Computed values

- hafnium in silica of framework type OFF containing 0 germanium atoms: PBE-D4 binding of CH3CN 90.3 kJ/mol, density 1.74 g/cm³, largest sphere that passes 6.0 Å